Calculated properties

tetragonal Bi1 Mn2 Ni9 (P4/mmm) by r2SCAN → saturation magnetization 0.98 T, electron spin polarisation at εF -26 %